DFT (LDA) gives a two-dimensional structure of MoSeTe (R3m) (1 layer) (remark: doubtful) an EA of 4.20 eV.